gaseous RuO2I2 (name: diiododioxoruthenium) was studied in PBE0-D3(BJ)//ωB97X-D3(BJ) (remark: not checked against measurements), where its adiabatic ionization energy (the cation is rearranged) equals 9.16 eV and its adiabatic electron affinity equals 3.31 eV.
molybdenum substituted for copper at the (101)[010] symmetrical tilt grain boundary in theta-CuAl2 (one solute atom per 0.92 nm²) was studied in RPBE (remark: not checked against measurements; a lower structure of the clean boundary exists), where its Rice-Wang change in the work of separation per solute atom (negative if embrittling) (solute at its most stable site on either fracture surface) equals 0.12 eV.
The reaction N-[C3H7Cl2Si]* + HfCp(NMe2)3 → N-Hf(C5H5)(NMe2)2* + [C3H7Cl2Si]NMe2 (HfCp(NMe2)3 = (cyclopentadienyl)tris(dimethylamido)hafnium) at a full inhibitor layer of trichloro(propyl)silane (bound by Si(nPr)Cl3 + H* → SiC3H7Cl2* + HCl; 2.6 per nm²), less one molecule per cell, on amorphous Si3N4 with 4.3×10¹⁴ cm⁻² NH2 and 4.3×10¹⁴ cm⁻² NH (1.16 nm² cell, gas at 10 Pa) was studied in transition-state theory on HSE06-D3(BJ)//r2SCAN+rVV10 (remark: not checked against measurements; from a constrained structure, not a true saddle; its edge-sharing tetrahedra may be unusually reactive; one patch of a glass that a learned potential made; the slab has a lower form; with estimated vibrations), where its log10 of the rate constant of the reaction from the adsorbed state in s⁻¹ (250 °C) equals -29.6.
Within RPBE, Al at the Σ5 (310)[001] symmetric tilt grain boundary in fcc Rh (one solute atom per 0.91 nm²) (remark: only its sign in r2SCAN was checked against measurements) is found to have a Rice-Wang change in the work of separation per solute atom (negative if embrittling) (solute at its most stable site on either fracture surface) of -0.07 eV.
The reaction O-H* + Si(nPr)(OMe)3 → O-Si(OMe)3* + C3H8 (first ligand exchange) on hydroxylated α-cristobalite SiO2(101) with 4.9 single silanols per nm² (1.63 nm² cell) was studied in ωB97M-V//r2SCAN+rVV10 (remark: r2SCAN+rVV10 missed its lab check on barriers; a higher saddle may lie on the way), where its activation barrier (from the adsorbed state) equals 2.23 eV, its transition-state energy (relative to the separated reactants) equals 1.07 eV and its reverse barrier (from the adsorbed products) equals 3.17 eV.
wurtzite Al0.75Sc0.25N with Ca on 6.25% of the cation sites and compensating vacancies on 2.08% of the N sites (stress-free, one quasi-random Al33Sc12Ca3N47 cell) was studied in r2SCAN+rVV10, where its mean Bader charge of Al equals 2.49 e, its mean Bader charge of Sc equals 1.89 e, its mean Bader charge of Ca equals 1.43 e and its mean Bader charge of N equals -2.32 e.
The recoil ejection of Cl from the surface of H-passivated Si(111) (initially one H per top-layer Si) with HCl added at a coverage of 5.2 nm⁻² (kick along the outward normal to the Cl atom, which has 1 Cl-Si bond to the surface and is outermost, 1.15 nm² cell at 0 K, one trajectory after a recoil of 6.204 eV) was studied in r2SCAN molecular dynamics, where its greatest force pulling the Cl back equals 2.79 eV/Å, its rise of the Cl at the greatest force equals 0.70 Å, its angle of its flight from the normal (as the Cl comes clear) equals 23 degrees, its kinetic energy of its lateral motion (as the Cl comes clear) equals 0.16 eV, its kinetic energy of the slab (as the Cl comes clear) equals 0.79 eV and its largest displacement in the slab (as the Cl comes clear) equals 0.82 Å.
Within r2SCAN-D4//ωB97X-D3(BJ), the gas-phase reaction HfCp2Cl2 + HOSiH2OSiH2OH → Hf(OSiH2OSiH2OH)CpCl2 + CpH (second reactant: a molecular model of a pair of neighbouring silanols; surface modeled: silica) (remark: not checked against measurements; a proton relay through the neighboring OH wasn't searched, and can be far lower) is found to have an activation enthalpy at 298 K (from separated reactants, singlet path) of 21.6 kJ/mol.
Within vdW-DF2, W(CO)6 adsorbed on a bare NiAl(110) slab (coverage 1.08 per nm², intact) (remark: at best metastable, as a reacted form is lower in r2SCAN+rVV10) is found to have a shortest bond from adsorbate C to surface Ni of 1.92 Å.
Within r2SCAN+rVV10, the etch step Br2(g) → Br (on 1 O) + Br (on 1 Ti) (Br2 breaking its Br-Br bond) on bare anatase TiO2(101) (1.16 nm² cell) (remark: charges from the smooth valence density) is found to have a Bader charge of the reacting Ti atom at the transition state of 2.28 e and a Bader charge of the reacting O atom at the transition state of -1.00 e.
Within DFT-PBEsol, TiO2:Al,Ta (rutile, 1 Al_Ti + 1 Ta_Ti in 8 f.u.) (lowest arrangement found, (001) film at -2% biaxial strain, space group Cm, the ideal rutile cell's axes a ≤ b) (remark: the same calculation in PBEsol on the r2SCAN+rVV10 structure missed its lab check) is found to have an optical permittivity along a of 6.63, an optical permittivity along b of 6.63 and an optical permittivity along c of 7.47.
Within DFT (LDA), defect pyrochlore PbHfO3 (stress-free) (remark: not checked against measurements; the defect-pyrochlore cell's phonons weren't tested) is found to have an energy relative to the perovskite phase of 665.3 meV per formula unit.
Within optB88-vdW//rev-vdW-DF2, δ-Ni2Si(100) (axes b < a < c), Ni-terminated: cyclo[C(CH2CH3)(SiH)CHCHCHCH]* → cyclo[C(CH2CH3)(Si)CHCHCHCH]* + H* (remark: the same calculation in rev-vdW-DF2 missed its lab check) is found to have an activation barrier from the adsorbed reactant of 0.03 eV.
amorphous W2N with one added Rh atom (relaxed from the largest voids, mean over sites) was studied in DFT-r2SCAN (remark: this method missed its lab check; a learned potential made the glass; the glass settled further at some sites; single hops understate the barrier to diffusion), where its barrier of the easiest single hop equals 1.77 eV and its solution energy at the easiest hop's saddle (against bulk Rh) equals 1.56 eV.
Within transition-state theory on CCSD(T)//PBE0-D3(BJ), the gas-phase reaction W(OMe)6 + NH3 → W(NH2)(OMe)5 + MeOH (remark: not checked against measurements; the barrier from the reactants' complex may be much higher) is found to have a log10 of the rate per molecule in s⁻¹ under 100 Pa of the co-reactant (200 °C) of -9.0, a log10 of the rate per molecule in s⁻¹ under 100 Pa of the co-reactant (300 °C) of -7.2 and a log10 of the rate per molecule in s⁻¹ under 100 Pa of the co-reactant (400 °C) of -5.9.
Within DFT-HSE06, N-site Si in wurtzite AlN (P6_3mc, No. 186) (charge +1, spin 1, about Cs symmetry, nucleus: N with 4 Al at 1.86 to 1.89 Å, 3.05 Å from the atom with the most spin) is found to have a principal ¹⁴N hyperfine value (smallest in size) of 2.90 MHz, a principal ¹⁴N hyperfine value (middle in size) of 2.96 MHz, a principal ¹⁴N hyperfine value (largest in size) of 7.15 MHz and a core-polarization part of the isotropic ¹⁴N hyperfine coupling of -1.27 MHz.
Within rev-vdW-DF2, Ru(tmm)(CO)2 adsorbed on Al-terminated RuAl(100) (tmm: trimethylenemethane) (remark: a bond is so stretched that an adsorbate may be little more than its pieces) is found to have a net Bader charge on the adsorbate of -3.15 e, a work function change on adsorption (one adsorbate per 1.07 nm²) of 1.21 eV and a highest harmonic wavenumber of the adsorbate of 3058 cm-1.
Within r2SCAN ΔSCF on HSE06 geometries, an O atom (bonded to 4 Ga at 1.82 to 2.18 Å; 2.3 Å into the β-Ga2O3 from the interface) in a stack of amorphous SiO2 on (010) β-Ga2O3 (remark: atoms' shifts narrowly missed their lab check; one small model of the interface) is found to have a core-level O 1s binding-energy shift (relative to the mean line inside the β-Ga2O3) of 0.10 eV.
Within PBEsol ΔSCF on r2SCAN geometries, a W atom (bonded to 2 O at 2.13 to 2.19 Å and 10 W at 2.64 to 3.25 Å; in the electrode's outer plane) in a stack of monoclinic HfO2(010) sandwiched between W(110) electrodes with 5.6 additional O atoms/nm² (remark: atoms' shifts narrowly missed their lab check; one small model of the interface) is found to have a core-level W 4f7/2 binding energy (from the Fermi level, calibrated to one measured line) of 31.29 eV, a core-level W 4f binding-energy shift (relative to the mean line inside the electrode) of 0.15 eV, an initial-state part of the W 4f shift (relative to the mean line inside the electrode) of 0.31 eV and a final-state (screening) part of the W 4f shift (relative to the mean line inside the electrode) of -0.16 eV.
Within ωB97M-V//ωB97X-D3(BJ), gaseous OsOF2⁻ (doublet, anion of: difluorooxoosmium) is found to have an electronic energy of the quartet relative to the doublet of 0.35 eV.
an isolated neutral Be–W atom pair (lowest electronic state found, spin-unrestricted) was studied in scalar-relativistic LDA (remark: unlike r2SCAN's), where its net number of unpaired spins (0.25 Å apart) equals 2, its net number of unpaired spins (0.3 Å apart) equals 2, its net number of unpaired spins (0.35 Å apart) equals 2 and its net number of unpaired spins (1.8 Å apart) equals 4.
Within rev-vdW-DF2, the NH2NH adsorbate on Ir(111) with an existing adlayer of 1.2 C5H4Me per nm² (1.61 nm² cell) is found to have a shortest bond from adsorbate N to surface Ir of 2.10 Å, a N-H bond length within the adsorbate of 1.03 Å and a N-N bond length within the adsorbate of 1.45 Å.
An O atom (bonded to 1 In and 3 Zn; 2.97 Å from the defect) at interstitial H (charge +1; as a hydroxyl; nearest metals Zn at 2.3 Å, Zn at 2.4 Å, Zn at 2.4 Å, Zn at 2.6 Å and Zn at 2.6 Å) in indium zinc oxide (amorphous, 1 In per 3 Zn) was studied in DFT-r2SCAN (remark: such values missed their lab check; a learned potential made the glass), where its quadrupole coupling C_Q of ¹⁷O equals 3.41 MHz and its field-gradient asymmetry η equals 0.70.
Within PBEsol with a finer k-mesh on r2SCAN+rVV10 geometries, a shorted capacitor of monoclinic (P21/c) Hf0.5Zr0.5O2 (001) between Ti-ended TiN(111) electrodes (8 cation planes thick, ordered alloy, clamped to the polar phase's lattice, twofold axis a along the polar phase's long axis, rock-salt TiN strained to fit the film, abrupt single-domain model) (remark: the same calculation in HSE06 missed its lab check) is found to have an electron barrier (mean of both interfaces) of 0.39 eV and a hole barrier (mean of both interfaces) of 3.42 eV.